DFT results

Within r²SCAN with HSE06 band edges, Nb3Au on β-Ga2O3(001) (remark: this method failed its lab check) is found to have an Ec − EF at the interface of 0.05 eV and an EF − Ev at the interface of 4.13 eV.